First-principles data

| crystal | space group | case | experiment | functional | remark | result |
|---|---|---|---|---|---|---|
| ordered GaTe0.5Se0.5 | R3m | P(Se), under -1.2% of biaxial strain in the (0001) plane (on the ordered crystal's own axes), 1 in 7 | - | DFT-LDA | doubtful: it includes the strain energy of another functional's geometry | substitution energy 1.12 eV |
| lanthanum tritelluride (LaTe3) | - | Se(Te) (4-fold site) in a sheet, 1 in 24 | - | DFT (PBEsol) | - | height between the outermost atoms 7.530 Å; mean distance from the doped site to its 4 nearest neighbours 2.989 Å |
| Zn6SSe5 | P3m1 | neutral V(Se) (site 1 of 5), 48-atom cell | - | PBE0@PBE | - | computed gap between filled and empty levels 2.845 eV |
| GaAlO3 (11-20) | R3c | 9.8 Å film | - | DFT (PBEsol) | - | ionization energy 7.11 eV |
| AgNiCuAl | P4mm | (110) surface, 6.2 Å film | - | DFT (PBE) | doubtful | density of states within about 0.2 eV of the Fermi level 0.493 states/eV per atom |
| NbW2CN2 | Cm | - | - | DFT (PBEsol) | - | lattice constant a 7.569 Å; lattice constant b 2.898 Å; lattice constant c 5.780 Å; β of the conventional cell 102.2 ° |
| GeSi2N4 | P2_1/m | O(N) (site 2 of 4), 1 in 16 | - | optB88-vdW | doubtful: it includes the strain energy of another functional's geometry | substitution energy 0.85 eV |
| MnFeP2 (010) | Pmn2_1 | 15.5 Å film | - | r2SCAN meta-GGA | doubtful | work function 4.90 eV |
| Ga3AlIn2N6 | P31m | - | - | DFT (PBEsol) | doubtful | mean electronic relative permittivity 6.453; long-wavelength refractive index (mean over directions) 2.540 |
| Hf2GeSiO8 | C2/m | - | - | DFT (PBE) | - | volume 10.8 Å³ per atom |
| ordered Mg0.5Zn0.5O | P4/mmm | - | - | PET-OMat-S (machine-learned potential) | - | bulk modulus 153 GPa |
| Mg2TiSiO6 | R3 | Bi(Si), 1 in 4 | - | vdW-DF-C09 | - | net spin moment of the cell 0.996 μB; largest spin moment on one atom 0.166 μB |
| RbC2N3 | Pbcm | neutral V(Rb), 24-atom cell, from the pure elements | - | DFT (PBEsol) | - | formation energy 4.71 eV |
| Sc6AlInN8 | Pm | - | - | PET-OMat-S+D3(BJ) (machine-learned potential) | - | volume 11.1 Å³ per atom |
| Si4GeC3 | P-43m | neutral C(i), 32-atom cell, from the pure elements | - | DFT (PBE) | - | formation energy 0.97 eV |
| rock-salt hafnium carbide (001) | Fm-3m | 16.3 Å film | HfC (phase not stated): mean surface energy = 2.13 J/m² (1723 K, multiphase equilibrium) | DFT (PBEsol) | doubtful: it includes the strain energy of another functional's geometry | surface energy 1.97 J/m² |